Computed values

According to CCSD(T)//ωB97X-D3(BJ), the gas-phase DI channel e⁻ + SiHBrI → 2e⁻ + SiHBr⁺ + I (remark: not checked against measurements) has a thermochemical threshold energy at 0 K of 10.84 eV.
According to CCSD(T)//ωB97X-D3(BJ), the gas-phase dissociative ionization e⁻ + SiMe3 → SiMe2⁺ + CH3 + 2 e⁻ (remark: not checked against measurements) has a thermochemical threshold energy at 0 K of 10.49 eV.
At the B2GP-PLYP-D3(BJ)//ωB97X-D3(BJ) level, the gas-phase ion-pair formation e⁻ + SnMeEt → SnMe⁺ + C2H5⁻ + e⁻ (remark: not checked against measurements) shows a thermochemical threshold energy at 0 K of 9.21 eV.
According to CCSD(T)//ωB97X-D3(BJ), the gas-phase ion-pair formation e⁻ + BMe2(NCO) → BMe(NCO)⁺ + CH3⁻ + e⁻ (remark: not checked against measurements) has a thermochemical threshold energy at 0 K of 10.58 eV.
At the CCSD(T)//ωB97X-D3(BJ) level, the reaction GaBrI(g) + e⁻ → GaBr⁻(g) + I(g) (remark: not checked against measurements) shows a thermochemical threshold energy at 0 K of 0.54 eV.
At the CCSD(T)//ωB97X-D3(BJ) level, the electron-impact fragmentation of GaF$_{3}$(CO) gas into the anion GaF$_{3}$⁻ and the cation CO⁺ (remark: not checked against measurements) shows a thermochemical threshold energy at 0 K of 12.73 eV.
According to CCSD(T)//ωB97X-D3(BJ), the gas-phase dissociative ionization e⁻ + PO(OMe) → PO + OCH3⁺ (rearranged) + 2 e⁻ (remark: not checked against measurements) has a thermochemical threshold energy at 0 K of 11.47 eV.
At the B2GP-PLYP-D3(BJ)//ωB97X-D3(BJ) level, the gas-phase dissociative ionization e⁻ + Ti(SiH3)Cl3 → TiCl3 + SiH3⁺ + 2 e⁻ (remark: not checked against measurements) shows a thermochemical threshold energy at 0 K of 9.87 eV.
According to ωB97M-V//ωB97X-D3(BJ), the gas-phase reaction e + SiCl$_{3}$(OAc) → SiCl$_{3}$ + OAc⁺ + 2e with rearrangement of the cation (remark: not checked against measurements) has a thermochemical threshold energy at 0 K of 12.70 eV.
At the B2GP-PLYP-D3(BJ)//ωB97X-D3(BJ) level, the gas-phase dissociative electron attachment e⁻ + Ga(vinyl) → Ga + C2H3⁻ (remark: not checked against measurements) shows a thermochemical threshold energy at 0 K of 2.48 eV.
According to CCSD(T)//ωB97X-D3(BJ), the gas-phase dissociative ionization e⁻ + SnMe2F2 → SnMeF2 + CH3⁺ + 2 e⁻ (remark: not checked against measurements) has a thermochemical threshold energy at 0 K of 12.80 eV.
At the CCSD(T)//ωB97X-D3(BJ) level, the gas-phase dissociative electron attachment e⁻ + WI3 → WI2 + I⁻ (remark: not checked against measurements) shows a thermochemical threshold energy at 0 K of 0.06 eV.